Computed values

When HfI4 adsorbed on bare α-MoO3(010) (coverage 0.77 per nm², intact) is calculated with RPBE-D3//r2SCAN+rVV10 (remark: not checked against measurements; the gap nearly closes, so it's sensitive to the cell and method; at best metastable, as a reacted form is lower in r2SCAN+rVV10), the adsorption energy (negative if bound) is -0.42 eV.

We ran ωB97M-V//ωB97X-D3(BJ) on the gas-phase dissociation GaCl2(NEtMe)⁺ → GaCl(NEtMe) + Cl⁺ (remark: not checked against measurements) and found that its dissociation energy D_0 is 9.08 eV.

We ran HSE06 ΔSCF on r2SCAN+rVV10 geometries on an N atom (bonded to 2 H and C, and to Ga of the surface; donating an H bond to N) of intact adsorbed aniline on clean (10-10) surface of GaN (coverage 1.01 per nm²) (remark: its lab check passed, but had no case like this) and found that its N 1s XPS peak position on a binding-energy scale zeroed at the adsorbate-free surface's vacuum level and calibrated with one measured line is 405.80 eV and its ΔEB(N 1s) relative to the substrate line is 4.01 eV.

We ran harmonic transition-state theory on rev-vdW-DF2 on *MoO2Cl2 + *H → *MoO2Cl + *HCl on Mo(321) (remark: this method missed its lab check on barriers; probably too high; only an estimate, as no saddle converged) and found that its 200 °C forward rate constant per site at unit coverages, log10(k/s⁻¹) is -12.4, its 300 °C forward rate constant per site at unit coverages, log10(k/s⁻¹) is -7.6, its 400 °C forward rate constant per site at unit coverages, log10(k/s⁻¹) is -4.2 and its log₁₀(k_−1/s⁻¹), reverse step, per site with θ = 1 for each reacting adsorbate, T = 300 °C is 9.8.

When a Co atom (bonded to 6 C, and to Si of the surface) of intact adsorbed CoCp(CO)2 on Si(100)-p(2×2) (clean, buckled dimers) (coverage 0.85 per nm²) is calculated with PBEsol ΔSCF on r2SCAN+rVV10 geometries (remark: not checked against measurements; partly dissociated, with a bond stretched by over 18%; less sure, as electrons probably drifted into a level that the hole pulls down; less sure for a transition metal in a compound), the core-level Co 2p3/2 binding-energy shift (relative to Co bonded to 7 C in gaseous CoCp(CO)2) is -0.45 eV.

We ran DFT-r2SCAN on Pca2_1 Hf0.5Zr0.5O2:Si with 6.25% Si on the cation sublattice and 3.12% uncompensated O vacancies on the O sublattice (stress-free, one quasi-random Hf15Zr15Si2O62 cell, single domain, axis 1 the long one and 3 along the polarization as counted from fluorite) (remark: not checked against measurements; the polar phase is strongly distorted) and found that its piezoelectric stress constant e31 is -1.90 C/m2, its piezoelectric stress constant e32 is -1.25 C/m2, its piezoelectric stress constant e15 is -0.28 C/m2 and its piezoelectric stress constant e24 is 0.64 C/m2.

We ran transition-state theory on optB88-vdW//r2SCAN+rVV10 on MoO2Br2 adsorbed on a full inhibitor layer of acetylacetone (enol) (bound by Hacac + OH* → C5H7O2* + H2O; 3.6 per nm²), less one molecule per cell, on amorphous Al2O3 with 7.2 OH/nm² (1.11 nm² cell, gas at 10 Pa) (remark: not checked against measurements; one patch of a glass that a learned potential made; the slab has a lower form; with estimated vibrations) and found that its log₁₀ of the equilibrium fractional surface coverage of the undissociated molecule at 400 °C, reactions excluded is -6.1.

We ran rev-vdW-DF2 on r2SCAN+rVV10 geometries on single Pb atom on freestanding pristine monolayer GaSe (remark: the same calculation in r2SCAN+rVV10 missed its lab check) and found that its depth of the deepest binding site below the free-atom energy (positive if bound) is 0.86 eV.

When the gas-phase reaction InMe2(dmae) → InMe2 + dmae (dmae: 2-dimethylaminoethoxo) is calculated with r2SCAN-D4//PBE0-D3(BJ) (remark: not checked against measurements), the BDE at 298 K is 351.8 kJ/mol.

We ran RPBE//rev-vdW-DF2 on SiCl3OCH3_ads → SiCl2OCH3_ads + Cl_ads on silicon-terminated TaSi2(10-12) (remark: the reactant is unbound in this method, so this means little) and found that its transition-state energy relative to the adsorbed reactant is 0.77 eV.

We ran r2SCAN+rVV10 on the reaction Si-C + H2O → Si-OH + H-C of one molecule with one Si-C bond in a-SiOCN containing 11 at.% H (Si40O40N18C10H14 cell) (at one 1.88 Å bond picked as typical, with the attacked Si bonded to 2 O, 1 N and 1 C, and the leaving C to 4 Si at angles of 105°, 111° and 122° to the bond) (remark: barely checked against measurements; the glass is a bond-switching model; probably about 0.2 eV too low, to judge by coupled cluster on molecules) and found that its transition-state energy relative to the gas-phase molecule and pristine glass is 1.58 eV and its Ea (from the molecule's lowest state next to the bond) is 2.01 eV.

We ran harmonic transition-state theory on rev-vdW-DF2 on SiH2* → SiH* + H* on Ir(211) (remark: this method missed its lab check on barriers; the saddle is mainly another motion than the bond's breaking) and found that its log10 of the forward rate constant in s⁻¹ at 200 °C is 12.2, its log10 of the forward rate constant in s⁻¹ at 300 °C is 12.2, its log10 of the forward rate constant in s⁻¹ at 400 °C is 12.3 and its log₁₀(k_−1/s⁻¹), reverse step, per site with θ = 1 for each reacting adsorbate, T = 300 °C is -2.8.

We ran DFT-HSE06 on oxygen vacancy with incorporated hydrogen near the interface of amorphous SiO2 on amorphous InGaZnO4, model 2 (5.7 Å into the amorphous SiO2 from interface 1) (remark: one site in one model; not checked against measurements) and found that its dissociation energy for release of a free H atom, defect charge q = +1 in both initial and final states is 3.94 eV, its dissociation energy for release of a free H atom, defect charge q = 0 in both initial and final states is 1.10 eV and its H binding energy with EF at the conduction band edge of a-InGaZnO4 (free-atom reference, positive = bound) is 1.68 eV.

We ran HSE06 on r2SCAN geometries on an O atom (bonded to 1 Ga and 2 Zn at 1.86 to 1.96 Å) in amorphous-phase InGaZnO4 (defect-free, quenched sample 4) (remark: such values missed their lab check; a learned potential made the glass) and found that its ¹⁷O quadrupolar coupling constant C_Q is 5.68 MHz.

When CaCu4In (F-43m) is calculated with RPBE (remark: not checked against measurements), the ρ₀λ product (constant mean free path approximation) is 12.0 ×10⁻¹⁶ Ω m².

When a Zn atom (neighbours O at 1.95, 1.96 and 1.97 Å; H at 1.64 Å; nearest metal Zn at 2.77 Å; 1.64 Å from the defect) at interstitial H (charge -1; as H on metal; nearest metals Zn at 1.6 Å, Zn at 1.7 Å, Ga at 2.3 Å, Zn at 2.9 Å and Zn at 3.0 Å) in amorphous In-Ga-Zn oxide (In:Ga:Zn = 1:3:6) is calculated with DFT-r2SCAN (remark: not checked against measurements; a learned potential made the glass; usually not the lowest form at this charge; without the cell's charged background, about 0.2 eV higher per unit of positive charge; with the core hole its sign may differ), the initial-state Zn 1s core-level binding energy shift relative to the Zn average in the defect-free film is 0.12 eV and the initial-state ΔBE(Zn 1s) vs. the same atom without the defect is 0.20 eV.

We ran ωB97M-V//ωB97X-D3(BJ) on F atom elimination from WF5(OH) upon gas-phase electron capture to leave the WF4(OH)⁻ anion (remark: not checked against measurements; a ground state's spin is unsure) and found that its thermochemical threshold Eth(0 K) is 2.74 eV.

When the aqueous cleavage of the Si-O bond of Si(OPO(OH)2)(OSiH3)2-OSiH3 (a cluster model of SiO2) by water (helped by H3PO4) (3 further explicit waters, etchant at 1 mol/L, associative path) is calculated with ωB97M-V/C-PCM//B3LYP-D4 (remark: this method missed its lab check), the Gibbs free energy barrier at 25 °C (largest rise from the reactants or any preceding minimum) is 39.9 kJ/mol and the log₁₀(k_TST/s⁻¹) per bond (25 °C, [etchant] = 1 M) is 5.8.

We ran rev-vdW-DF2//r2SCAN+rVV10 on aniline adsorbed on amorphous SiO2 with 4.1 F per nm² (coverage 0.69 per nm², intact) (remark: not checked against measurements; one small patch, and a learned potential made the glass; the surface is metastable, as it has a lower form) and found that its adsorption energy (negative if bound) is -0.59 eV.

We ran harmonic transition-state theory on r2SCAN+rVV10//rev-vdW-DF2 on CH2CHCHCHCHCHCC* → CHCHCHCHCHCHCC* + H* on Cu(111) (remark: the same calculation in rev-vdW-DF2 missed its lab check on barriers) and found that its log10 of the forward rate constant in s⁻¹ at 200 °C is 2.3, its log10 of the forward rate constant in s⁻¹ at 300 °C is 4.1, its log10 of the forward rate constant in s⁻¹ at 400 °C is 5.3 and its log₁₀(k_−1/s⁻¹), reverse step, per site with θ = 1 for each reacting adsorbate, T = 300 °C is 5.9.

When Al on N's site in a stack of amorphous Al2O3 between TiN(001) electrodes (1.8 Å from the electrode's outer plane at interface 1, at a site bonded to 1 Al + 5 Ti, 8.6×10¹³ per cm²) is calculated with DFT-PBEsol (remark: one site in one model; the defect moves or rebonds away from this site), the Bader effective charge of the Al atom (negative = electrons gained) is 1.38 e.

We ran r2SCAN + Boltzmann transport with a constant mean free path on ScNiSn intermetallic (P-62m) (r2SCAN structure) (remark: this method missed its lab check; so anisotropic that a polycrystal's value can lie far from the mean) and found that its weak-field ordinary Hall coefficient at 295 K with the magnetic field along the a axis is 1.55 ×10⁻¹⁰ m³/C, its low-field ordinary RH (295 K, H ∥ c) is 48.7 ×10⁻¹⁰ m³/C and its ordinary Hall coefficient R0 in the weak-field limit at 295 K, averaged over directions (negative for electron-like carriers) is 17.3 ×10⁻¹⁰ m³/C.

We ran ωB97M-V//ωB97X-D3(BJ) on gaseous RhCl(PF3) (name: chloro(trifluorophosphine)rhodium) (remark: not checked against measurements; a ground state's spin is unsure) and found that its first vertical ionization energy is 9.73 eV, its adiabatic ionisation energy is 8.68 eV, its vertical first electron affinity is 2.69 eV and its adiabatic electron affinity is 3.04 eV.

We ran r2SCAN + T-matrix and Boltzmann transport on Er on the Ga site in β-Ga2O3 (octahedral Ga site, neutral, 1e20 defects/cm³, averaged over directions) (remark: this method missed its lab check) and found that its LTC at room temperature with the defect modelled solely by its mass difference ΔM is 16.3 W/(m K) and its lattice thermal conductivity at room temperature with defect scattering from force-constant changes only is 16.1 W/(m K).

We ran LAK on r2SCAN geometries on a Ga atom (neighbours O at 1.83, 1.87 and 1.88 Å; H at 1.65 Å; nearest metal Zn at 2.83 Å; 1.65 Å from the defect) at an O vacancy holding one H (charge 0; as H on metal; the missing O was bonded to 1 Ga and 3 Zn; nearest metals Ga at 1.8 Å, Zn at 2.1 Å, Zn at 2.2 Å, Zn at 3.0 Å and Ga at 3.3 Å) in amorphous Ga-Zn-O with Ga:Zn = 1:2 (remark: not checked against measurements; a learned potential made the glass; the isotropic part lacks core polarization; this form is never the stable one in HSE06) and found that its a_iso for ⁶⁹Ga is 72.1 MHz, its ⁶⁹Ga hyperfine tensor eigenvalue closest to zero is 67.5 MHz, its principal value of A(⁶⁹Ga) with the second-largest magnitude is 67.7 MHz and its largest-magnitude principal value of the ⁶⁹Ga hyperfine tensor is 81.0 MHz.

We ran r2SCAN+rVV10 on a C atom (bonded to 2 H and 2 C; 3.7 Å above the adsorbate-free surface's top heavy atom; one of 3 alike) of intact adsorbed HexSH on clean Ru(0001) surface (coverage 0.99 per nm²) (remark: at best metastable, as a reacted form is lower) and found that its d_C-H is 1.10 Å and its C–C bond length is 1.52 Å.

When an isolated pair of neutral Be and Zr atoms (lowest electronic state found, spin-unrestricted) is calculated with scalar-relativistic r2SCAN, the ⟨S²⟩ at 0.8 Å is 0.00, the ⟨S²⟩ at 0.9 Å is 0.00, the ⟨S²⟩ at 1 Å is 0.00, the ⟨S²⟩ at 1.1 Å is 0.00, the ⟨S²⟩ at 1.2 Å is 0.00 and the ⟨S²⟩ at 1.3 Å is 0.00.

When an extra In atom in amorphous SiOCN with 11% H (charge +1, mean over cells) is calculated with PBEsol on r2SCAN geometries (remark: not checked against measurements; the glass is a bond-switching model), the effective migration barrier over 10 Å, measured from the lowest site is 1.17 eV.

When gaseous [SnEt2]2 is calculated with PBE0-D3(BJ), the shortest centre–ligand Sn–C bond length is 2.181 Å, the largest Sn-C separation between central Sn and a ligand C is 2.211 Å, the q(Sn) of the central atom, IAO is 0.32 e, the central-atom Sn charge from Bader charge analysis is 0.54 e and the distance between the two central atoms is 2.876 Å.

We ran transition-state theory on r2SCAN+rVV10 on the reaction Mo(MeCp)(CO)2(NO) → Mo(CO)2(NO)* + MeCp* (Mo(MeCp)(CO)2(NO) = dicarbonyl(methylcyclopentadienyl)(nitrosyl)molybdenum) on Cu native-oxide surrogate, Cu2O(100) with 5.6 bridging OH per square nanometer (1.43 nm² cell, gas at 10 Pa) (remark: this method missed its lab check on sticking probabilities; the product can fall back, so it assumes a further step that takes 1 s; with estimated vibrations) and found that its log₁₀ of the net reaction rate per surface site (s⁻¹) at 150 °C, side reactions ignored is -21.3, its log₁₀ of the net reaction rate per surface site (s⁻¹) at 250 °C, side reactions ignored is -20.1, its log₁₀ of the net reaction rate per surface site (s⁻¹) at 350 °C, side reactions ignored is -19.2 and its log₁₀ of the net reaction rate per surface site (s⁻¹) at 450 °C, side reactions ignored is -18.6.

When rock salt Al0.75Sc0.25N with P on 8.33% of the anion sites (stress-free, one quasi-random Al36Sc12P4N44 cell) is calculated with DFT (LDA) (remark: not checked against measurements), the lattice parameter a is 4.253 Å.

We ran transition-state theory on PBEsol on an Zr self-adatom on Zr(0001) (remark: the same calculation in r2SCAN+rVV10 missed its lab check on barriers; only a scale, as the barrier is under 3 kT) and found that its hopping rate per path in the easiest direction at 25 °C is 1.1e+11 s⁻¹, its hopping rate per path in the easiest direction at 100 °C is 1.8e+11 s⁻¹, its hopping rate per path in the easiest direction at 250 °C is 3.2e+11 s⁻¹ and its hopping rate per path in the easiest direction at 400 °C is 4.5e+11 s⁻¹.